Compound & System & Method & Remark & Nuclear quadrupole coupling constant C_Q of ⁶⁷Zn [MHz] \\
\hline
amorphous In-Ga-Zn-O (In:Ga:Zn = 1:1:4) & Zn atom (bonded to 4 O; 2.87 Å from the defect) at an O vacancy holding two H (charge +2; as one H on metal and a hydroxyl; the missing O was bonded to 1 Ga and 2 Zn; nearest metals Ga at 1.8 Å, Zn at 1.9 Å, Zn at 2.9 Å, Ga at 3.3 Å and Zn at 3.4 Å) & LAK on r²SCAN geometries & such values missed their lab check; a learned potential made the glass; the sign means little, as η is near 1 & 36.7 \\